Simulation summary

compound  symmetry  system  functional  remark  result
isolated Ca⁰–Sb⁰ atom pair  -  spin-polarized (unrestricted), lowest state found  scalar-relativistic r2SCAN  -  twice the total spin projection (2S_z) at 0.3 Å 1; twice the total spin projection (2S_z) at 0.35 Å 3; twice the total spin projection (2S_z) at 0.4 Å 3; twice the total spin projection (2S_z) at 0.45 Å 1; twice the total spin projection (2S_z) at 0.5 Å 3; twice the total spin projection (2S_z) at 0.6 Å 3
Si at the Σ17 (530)[001] symmetric tilt grain boundary in bcc Mo  -  substituting for Mo, 3.46 solute atoms per nm²  DFT-r2SCAN  -  nearest-neighbor Si-Mo distance (shortest) 2.42 Å; Q$_{Bader}$ of solute Si -0.49 e; additional expansion perpendicular to the boundary plane vs. the clean boundary -0.17 Å
gaseous CoCl2(NH2)  -  name: amidodichlorocobalt  PBE0-D3(BJ)//ωB97X-D3(BJ)  the triplet is spin-contaminated, so the true gap may differ much  ΔE$_{elec}$(triplet − quintet) 0.37 eV
gallium mononitride  P6$_3$mc, #186  wurtzite, (0001)[2$\bar{1}$$\bar{1}$0] shear, all other stress components relaxed  DFT-r2SCAN  -  initial shear modulus 97 GPa
clean Ru(0001)  -  ordered monolayer of the phosphonic acid C4H11O3P (R-PO(OH)2 → RPO3* + H2, R = butyl)  BEEF-vdW on rev-vdW-DF2 geometries  not checked against measurements; a small difference, which magnifies errors  reaction energy per additional molecule as coverage goes from 3.17 to 3.97 nm⁻² (negative if favourable) -1.9 eV; reaction energy per additional molecule as coverage goes from 3.97 to 4.54 nm⁻² (negative if favourable) -0.6 eV
I on S's site in free-standing monolayer 1T-SnS2  -  -  DFT-HSE06  a lower bound, as the guest's own compounds aren't counted; not checked against measurements  neutral defect formation energy under Sn-rich conditions, with μ_I referenced to solid I 0.30 eV; neutral defect formation energy under S-rich conditions, with μ_I referenced to solid I 0.98 eV
monoclinic (P21/c) ZrO2 with Sm on 6.25% of the cation sites and compensating vacancies on 1.56% of the O sites  -  stress-free, one quasi-random Zr30Sm2O63 cell  DFT-PBEsol  not checked against measurements  shortest axis of the pseudocubic unit cell 5.173 Å; length of the middle pseudocubic axis 5.220 Å; length of the longest pseudocubic cell edge 5.332 Å
Al1 Os1  Pm$\bar{3}$m, #221  interstitial chlorine ($\mathrm{Cl_{i}}$) diffusion  DFT-r2SCAN  not checked against measurements; the small cell strains the saddle, raising its energy; the barrier differs much at the rougher settings that chose the path  3D migration energy barrier E$_m$ without zero-point correction 1.05 eV; zero-point-corrected energy barrier to three-dimensional migration 1.03 eV
AlH$_2$I adsorbed on the (110) facet of Al$_3$Ta with Al as the terminating layer  -  -  detailed balance with unit sticking on rev-vdW-DF2  this method missed its lab check on binding energies  log₁₀ of the desorption rate coefficient in s⁻¹ at 200 °C -5.9; log₁₀ of the desorption rate coefficient in s⁻¹ at 300 °C -1.9; log₁₀ of the desorption rate coefficient in s⁻¹ at 400 °C 1.0
Pt_2/hydroxylated α-Al$_2$O$_3$(0001) with 15.3 μ-OH per nm²  -  most favorable lying-down configuration  r2SCAN+rVV10  -  minimum Pt-Pt interatomic distance in the cluster 2.44 Å; minimum distance to surface O atoms 2.10 Å; cluster net charge from Bader analysis -0.17 e; net Hirshfeld spin moment of the cluster 1.8 Bohr magnetons; cluster–support adhesion energy, E$_{adh}$ (gas-phase cluster fixed in the adsorbed geometry as reference, positive for binding) 1.49 eV
zero-bias junction of w-Al$_{0.67}$Sc$_{0.33}$N(0001) with Ti-terminated TiN(111) on both sides  -  8 cation planes thick, ordered alloy with zigzag chains of the rarer cation, rock-salt TiN strained to fit the film, abrupt single-domain model, with 1/3 N removed for each outermost cation at its top interface, polarized away from the top interface  LDA on r2SCAN+rVV10 geometries  not checked against measurements; the electrode is strained by up to 5.6%; a band edge may be pinned at the Fermi level  out-of-plane electric field in the film (negative when opposite to the polarization) 7.1 MV/cm
a-HfO$_2$/a-SiO$_2$ capacitor with TiN(001) top and bottom electrodes and an extra 1.7 O atoms per nm²  -  Ti atom (bonded to 5 N at 2.02 to 2.16 Å and 1 F at 2.23 Å; bonded to the added F; in the electrode's outer plane against the amorphous SiO2) at F on O's site (2.1 Å into the amorphous SiO2 from the electrode's outer plane) in a stack  r2SCAN ΔSCF  atoms' shifts narrowly missed their lab check; one small model of the interface  Ti 2p core-level shift relative to the same atom in the defect-free structure -0.73 eV
In9 Ni4 Y11  Cmmm, #65  crystal structure from r2SCAN, cell edges c, a, b in order of increasing length  r2SCAN + SOC + Boltzmann transport with a constant mean free path  the same calculation in r2SCAN missed its lab check; the mean Hall coefficient's sign depends on the scattering that is assumed; so anisotropic that a polycrystal's value can lie far from the mean  295 K ordinary Hall coeff. (low field, B along a, − for electrons, + for holes) -4.18 ×10⁻¹⁰ m³/C; ordinary Hall effect (OHE) coefficient in a weak b-axis magnetic field at 295 K (negative for electrons) -4.01 ×10⁻¹⁰ m³/C; weak-field ordinary Hall constant at 295 K for a c-axis field (positive if hole-like) 19.0 ×10⁻¹⁰ m³/C; orientation-averaged normal Hall coefficient at 295 K (low field, negative for n-type conduction) 3.60 ×10⁻¹⁰ m³/C
2×1 reconstruction of the clean Si(001) surface  -  reaction Te (adatom) + Si (top layer) → Te (top layer) + Si (adatom) (an adatom's exchange into the top layer), 2.36 nm² supercell  transition-state theory on HSE06-D3(BJ)//r2SCAN+rVV10  not checked against measurements; a structure isn't fully relaxed  log10 k (k in s⁻¹) at 400 °C -0.4; log10 k (k in s⁻¹) at 600 °C 2.7; log10 k (k in s⁻¹) at 800 °C 4.7; log10 k (k in s⁻¹) at 1000 °C 6.0
H interstitial in amorphous Ga-Zn-O (Ga:Zn = 1:2)  -  q = +1, H attached to an O that binds Zn at 1.90 Å, 1.94 Å and 2.22 Å, with the second-nearest O 1.64 Å from H  DFT-r2SCAN  a learned potential made the glass; this method's wavenumbers just missed their lab check  harmonic ν(O-H) 2967 cm-1; r(O–H) 1.004 Å; Bader net charge on hydrogen 0.64 e
N on O's site in amorphous InGaZnO4  -  at an O site originally bonded to Ga at 1.81 Å, Zn at 2.00 Å, In at 2.10 Å  HISS  a learned potential made the glass; not checked against measurements, and a related check on crystals missed; one site in one model  (1+/1-) level's depth below the conduction band minimum 0.99 eV; (1+/1-) level relative to the valence band maximum 2.26 eV